Computed values

* fluorinated m-HfO2(-111) with 18.3 F/nm², reaction Hf* + N2H4(g) → Hf(N2H4)* at a top Hf atom (originally bonded to 6 F; already out on the surface, 6.3 Å from its lattice site), for a reconstructed variant of the surface, lateral cell area 1.31 nm²: r2SCAN+rVV10 (remark: not checked against measurements; the surface has many rebuilt forms, and lower ones may exist; the surface is metastable, as it has a lower form) ΔE_uptake of the ligand -1.67 eV
* (10-14) MnCl2, reaction Mn* + Cl* + CH3OH(g) → Mn(OCH3)* + HCl(g) at a top Mn atom (originally bonded to 5 Cl), lateral cell area of 1.58 nm²: r2SCAN+rVV10 (remark: not checked against measurements) ΔE_uptake of the ligand 0.45 eV
* SrF2(111), reaction Sr* + F* + NH3(g) → Sr(NH2)* + HF(g) at a top Sr atom (originally bonded to 7 F), 1.29 nm² cell: HSE06-D3(BJ)//r2SCAN+rVV10 (remark: not checked against measurements) ΔE_uptake of the ligand 1.93 eV
* (10-14) MgCl2, reaction Mg(CNCH3)* + CNCH3(g) → Mg(CNCH3)2* at a top Mg atom (originally bonded to 5 Cl), lateral cell area of 1.56 nm²: r2SCAN+rVV10 (remark: not checked against measurements; a state may be metastable) ΔE_uptake of the ligand -0.53 eV
* (10-10) LaCl3, reaction LaBr* + Cl* + HBr(g) → LaBr2* + HCl(g) at a top La atom (originally bonded to 8 Cl), lateral cell area of 1.96 nm²: HSE06-D3(BJ)//r2SCAN+rVV10 (remark: not checked against measurements) ΔE_uptake of the ligand -0.14 eV
* α-PdCl2(110), reaction Pd* + N2H4(g) → Pd(N2H4)* at a top Pd atom (originally bonded to 4 Cl), lateral cell area of 1.55 nm²: r2SCAN+rVV10 (remark: not checked against measurements) ΔE_uptake of the ligand -0.72 eV
* β-ZrF4(-111) slab, reaction ZrI2* + F* + HI(g) → ZrI3* + HF(g) at a top Zr atom (originally bonded to 6 F), lateral cell area of 1.80 nm²: rev-vdW-DF2//r2SCAN+rVV10 (remark: not checked against measurements) ΔE_uptake of the ligand 0.60 eV
* (0001) LaF3, reaction La(NH2)* + F* + NH3(g) → La(NH2)2* + HF(g) at a top La atom (originally bonded to 9 F), lateral cell area of 1.33 nm²: RPBE//r2SCAN+rVV10 (remark: not checked against measurements; a state may be metastable) ΔE_uptake of the ligand 1.77 eV
* FeF3(01-12) (5-fold-coordinated site), reaction Fe(CH3)* + F* + CH4(g) → Fe(CH3)2* + HF(g) at a top Fe atom (originally bonded to 5 F), lateral cell area of 1.33 nm²: HSE06-D3(BJ)//r2SCAN+rVV10 (remark: not checked against measurements; a state may be metastable; its electronic state is in doubt) ΔE_uptake of the ligand 2.19 eV
* (100) HfF4, reaction Hf(acnac)2* + F* + Hacnac(g) → Hf(acnac)3* + HF(g) (acnac = 4-iminopent-2-en-2-olate) at a top Hf atom (originally bonded to 6 F), lateral cell area of 1.52 nm²: RPBE//r2SCAN+rVV10 (remark: not checked against measurements; a state may be metastable) ΔE_uptake of the ligand 2.42 eV
* fluorinated (110)-oriented rutile SnO2 with a surface fluorine concentration of 9.3 atoms nm⁻², reaction Sn(HCOO)3* + F* + HCOOH(g) → Sn(HCOO)4* + HF(g) at a top Sn atom (originally bonded to 5 O and 1 F), lateral cell area of 1.29 nm²: r2SCAN+rVV10 (remark: not checked against measurements; a state may be metastable; sensitive to the slab's thickness) ΔE_uptake of the ligand 1.53 eV
* MgF2(110), reaction MgI* + F* + HI(g) → MgI2* + HF(g) at a top Mg atom (originally bonded to 5 F), 1.58 nm² cell: rev-vdW-DF2//r2SCAN+rVV10 (remark: not checked against measurements; a state may be metastable) ΔE_uptake of the ligand 1.37 eV
* β-PbF2(111) slab, reaction Pb(C2H5)* + F* + C2H6(g) → Pb(C2H5)2* + HF(g) at a top Pb atom (originally bonded to 7 F), lateral cell area of 1.35 nm²: r2SCAN+rVV10 (remark: not checked against measurements; a state may be metastable; includes a rearrangement of the surface; may include a rearrangement of the surface) ΔE_uptake of the ligand 2.51 eV
* (01-12) InF3, reaction In* + F* + iPrOH(g) → In(OiPr)* + HF(g) at a top In atom (originally bonded to 6 F), lateral cell area of 1.17 nm²: HSE06-D3(BJ)//r2SCAN+rVV10 (remark: not checked against measurements) ΔE_uptake of the ligand -0.13 eV
* CoCl2(10-14) with a single extra CoCl2 formula unit, reaction CoBr* + Cl* + HBr(g) → CoBr2* + HCl(g) at the added Co atom (originally bonded to 4 Cl), lateral cell area of 1.49 nm²: r2SCAN+rVV10 (remark: not checked against measurements) ΔE_uptake of the ligand -0.24 eV
* anatase TiO2(101) fluorinated to 10.3 F per nm², reaction TiH* + F* + SiH4(g) → TiH2* + SiH3F(g) at a top Ti atom (originally bonded to 4 O and 2 F), lateral cell area of 1.16 nm²: HSE06-D3(BJ)//r2SCAN+rVV10 (remark: not checked against measurements; a state may be metastable) ΔE_uptake of the ligand 0.42 eV